{"compound": "calcite-type InBO₃", "space_group": "R-3c", "system": "Zn(In) defect", "method": "r2SCAN, against HSE06's band edges", "acceptor ionization energy [eV]": 1.25, "energy separation between the deepest defect level and the nearest band edge [eV]": 1.25}
{"compound": "cubic ordered Ga₀.₂₅Al₀.₇₅Sb", "space_group": "P-43m", "system": "Zn(Ga) defect", "method": "a hydrogen-like model (on r2SCAN+rVV10's band mass)", "remark": "a hydrogen-like estimate", "acceptor ionization energy [eV]": 0.04, "energy separation between the deepest defect level and the nearest band edge [eV]": 0.04}
{"compound": "Sr2Al6O11", "space_group": "Pnnm", "system": "interstitial Cl", "method": "r2SCAN, against HSE06's band edges", "acceptor ionization energy [eV]": 2.03, "energy separation between the deepest defect level and the nearest band edge [eV]": 2.03}
{"compound": "monoclinic K₂Zn₂O₃", "space_group": "P2₁/c", "system": "Hᵢ defect", "method": "r2SCAN, against HSE06's band edges", "acceptor ionization energy [eV]": 3.14, "formation energy of interstitial H⁺ with the Fermi level at the valence band maximum (H₂ gas reference) [eV]": -1.14}
{"compound": "tetragonal La₂MgO₂Se₂", "space_group": "P-4m2", "system": "Sr(La) defect", "method": "r2SCAN, against HSE06's band edges", "acceptor ionization energy [eV]": 0.51, "energy separation between the deepest defect level and the nearest band edge [eV]": 0.51}
{"compound": "tetragonal MgCdSn₂As₄", "space_group": "I-4", "system": "Cr(Sn) defect", "method": "r2SCAN+rVV10, against HSE06's band edges", "acceptor ionization energy [eV]": 0.72, "energy separation between the deepest defect level and the nearest band edge [eV]": 0.12}
{"compound": "orthorhombic CuGaSeS", "space_group": "I2₁2₁2₁", "system": "Fe(Ga) defect", "method": "r2SCAN, against HSE06's band edges", "acceptor ionization energy [eV]": 1.03, "energy separation between the deepest defect level and the nearest band edge [eV]": 0.72}
{"compound": "Ca5Ga6O14", "space_group": "Cmc21", "system": "interstitial F", "method": "r2SCAN, against HSE06's band edges", "acceptor ionization energy [eV]": 2.03, "energy separation between the deepest defect level and the nearest band edge [eV]": 2.03}
{"compound": "tetragonal CuBe₂GaS₄", "space_group": "I-42m", "system": "Co(Ga) defect", "method": "r2SCAN, against HSE06's band edges", "acceptor ionization energy [eV]": 1.02, "energy separation between the deepest defect level and the nearest band edge [eV]": 1.02}
{"compound": "WZ InP", "system": "Si(P) defect", "method": "r2SCAN, against HSE06's band edges", "acceptor ionization energy [eV]": 0.14, "energy separation between the deepest defect level and the nearest band edge [eV]": 0.14}
{"compound": "Bi2Ge3O9", "space_group": "P63/m", "system": "Pb on Bi's site", "method": "r2SCAN, against HSE06's band edges", "acceptor ionization energy [eV]": 1.19, "energy separation between the deepest defect level and the nearest band edge [eV]": 1.19, "defect emission peak energy [eV]": 2.58, "classical capture barrier height in the configuration coordinate diagram [eV]": 2.19}
{"compound": "monoclinic BiAsTe₃", "space_group": "P2₁/m", "system": "Ni(As) defect", "method": "r2SCAN+rVV10, against HSE06's band edges", "acceptor ionization energy [eV]": 0.08, "energy separation between the deepest defect level and the nearest band edge [eV]": 0.11}
{"compound": "triclinic K₂SrTh₂Mo₆O₂₄", "space_group": "P-1", "system": "Bi(Th) defect", "method": "r2SCAN, against HSE06's band edges", "acceptor ionization energy [eV]": 1.10, "energy separation between the deepest defect level and the nearest band edge [eV]": 1.10}
{"compound": "rhombohedral ordered Ga₀.₂₅Al₁.₇₅O₃", "space_group": "R-3", "system": "Zn(Ga) defect", "method": "r2SCAN, against HSE06's band edges", "acceptor ionization energy [eV]": 1.96, "energy separation between the deepest defect level and the nearest band edge [eV]": 1.96}
{"compound": "monoclinic InGa₂As₃", "space_group": "Cc", "system": "Cd(In) defect", "method": "a hydrogen-like model (on r2SCAN+rVV10's band mass)", "remark": "a hydrogen-like estimate", "acceptor ionization energy [eV]": 0.02, "energy separation between the deepest defect level and the nearest band edge [eV]": 0.02}
{"compound": "tetragonal Al₂SiTe", "space_group": "I-42d", "system": "Si(Te) defect", "method": "r2SCAN, against HSE06's band edges", "acceptor ionization energy [eV]": 0.03, "energy separation between the deepest defect level and the nearest band edge [eV]": 0.37}
{"compound": "monoclinic Cu₂ZnSiTe₂S₂", "space_group": "C2", "system": "Cr(Si) defect", "method": "r2SCAN, against HSE06's band edges", "acceptor ionization energy [eV]": 0.92, "energy separation between the deepest defect level and the nearest band edge [eV]": 0.86, "defect emission peak energy [eV]": 0.81, "classical capture barrier height in the configuration coordinate diagram [eV]": 1.60}
{"compound": "CuBC4N4", "space_group": "P-43m", "system": "interstitial Cl", "method": "r2SCAN, against HSE06's band edges", "acceptor ionization energy [eV]": 2.45, "energy separation between the deepest defect level and the nearest band edge [eV]": 2.38}
{"compound": "tetragonal In₂AlP₃", "space_group": "I-4m2", "system": "Ca(In) defect", "method": "r2SCAN, against HSE06's band edges", "acceptor ionization energy [eV]": 0.27, "energy separation between the deepest defect level and the nearest band edge [eV]": 0.27}
{"compound": "CdBeTe2", "space_group": "Pna21", "system": "Au on Cd's site", "method": "r2SCAN+rVV10, against HSE06's band edges", "acceptor ionization energy [eV]": 0.62, "energy separation between the deepest defect level and the nearest band edge [eV]": 0.62}